formula & space group & case & functional & electron work function [eV] \\
\hline
Al$_{2}$Ta$_{4}$CN & P-3m1 & (11-20) face, 6.0 Å film & r2SCAN+SOC & 3.79 \\